1. V4Mn3Mo (Im-3m): LDA (VWN) (remark: doubtful: it includes the strain energy of another functional's geometry) mixing energy relative to VMo and VMn in the Pm-3m structure 216.8 meV per atom
2. MgYNi2Si2 (P-3m1): MACE-MPA-0 (machine-learned potential) incompressibility 104 GPa
3. LiBa4Ta3O12 (Im-3m), neutral Ta-site vacancy, vs. pure elements, 40 atoms/cell: r2SCAN meta-GGA E_form 17.25 eV
4. (100) Rh8Cu surface (I4/mmm), 8.0 Å slab: BLYP (remark: doubtful: it includes the strain energy of another functional's geometry) γ_surf 1.76 J m⁻²
5. IrSn2 (Fm-3m), W substitutional on Sn, 1/16 substitution: GAM N(E) within ~0.4 eV of E_F 0.388 states/eV per atom
6. Cu2FeGeSe4 (Fmm2), Al substitutional on Ge, 1/4 substitution: DFT (PBEsol) ΔE_sub -1.30 eV
7. (010) Sc2HfPd3Ge3 surface (Amm2), 17.4 Å slab: HSEsol N(E) within ~0.2 eV of E_F 0.385 states/eV per atom
8. In2Ga2BAs5 (Cm), N substitutional on As (site 2 of 5), 1/15 substitution: DFT (PBEsol) ΔE_sub 0.49 eV
9. ilmenite NiTiO3 (R-3): optB88-vdW (remark: not the ground state) highest spin moment of any atom 1.510 μB [measured: ordered moment = 2.2 μB (trigonal, for Ni, 4.2 K)]
10. MgCo2B2 (I4/mmm), Li substitutional on Mg, 1/5 substitution: DFT (PBEsol) ΔE_sub 0.60 eV
11. Hf3TiSe8 (P2/m): HSE06+D3(BJ) (remark: doubtful: it includes the strain energy of another functional's geometry) formation enthalpy -1.45 eV atom⁻¹
12. In6AlN7 (R3m), Ge substitutional on N (site 5 of 7), with 3.57% germanium: vdW-DF-cx (remark: doubtful: the moment doesn't fit the electron count, so bands are partly filled on this k-mesh) total spin moment per cell 0.556 μB, highest spin moment of any atom 0.182 μB
13. (11-20) ordered ZnS0.25Se0.5Te0.25 surface (R3m), 6.0 Å slab: DFT (PBEsol) valence band maximum below the vacuum level 5.59 eV
14. D019 WIr3 (P63/mmc), (10-10) surface, 19.0 Å film: HSE06 hybrid DFT (remark: doubtful) N(E) within ~0.2 eV of E_F 0.485 states/eV per atom
15. NbFe8Al3 (P3m1), Pb substitutional on Al (next to 3 Al, 12 Fe and 1 Nb), 1/9 substitution: DFT (PBEsol) N(E) within ~0.4 eV of E_F 0.986 states/eV per atom, electron spin polarization in an energy window around E_F 0.92 %, total spin moment per cell 32.79 μB, highest spin moment of any atom 1.682 μB
16. Ru4IrRh3Co2 (C2): DFT (PBEsol) net magnetization 0.16 μB/atom
17. (001) LaTaO4 surface (I4_1/a), 11.5 Å slab: HSE06 hybrid DFT theoretical E_gap 5.82 eV
18. ScAlN2 (P2/m), neutral Sc vacancy (site 2 of 3), 32-atom cell, from the pure elements: PET-OMat-S (machine-learned potential) E_form 8.84 eV
19. (010) Mg2SiO4 surface (Fddd), 11.6 Å slab: r2SCAN meta-GGA valence band maximum below the vacuum level 7.59 eV
20. Mg6S5Se (C2/m), Te substitutional on Se, 1/6 substitution: HSE06 hybrid DFT theoretical largest E_g near the Fermi energy 3.280 eV, theoretical electronic gap between occupied and empty levels 3.280 eV
21. Ni3Ga2Al (P-3m1), Si substitutional on Ga, 1/12 substitution: PET-MAD-S 1.6 (machine-learned potential) ΔE_sub -0.09 eV
22. ordered Ta0.5Nb0.5FeB (Amm2), neutral B-site vacancy (site 1 of 2), vs. pure elements, 30 atoms/cell: DFT (PBEsol) E_form 2.86 eV
23. TaNbGe4 (C2/m), neutral Ta-on-Nb antisite, 48-atom cell, from the pure elements: DFT (PBEsol) E_form 0.29 eV
24. LaPdGaAl (R3m): PET-OMAD-S (machine-learned potential) incompressibility 82 GPa